compound, theory, remark, minimum N-N distance [Å], minimum N-Ta distance [Å], minimum Ta-Ta distance [Å]
Σ7 (21-30) twin boundary in WC-type TaN, r2SCAN meta-GGA, may include another fault beside the boundary; a lower structure may exist, 2.54, 1.96, 2.88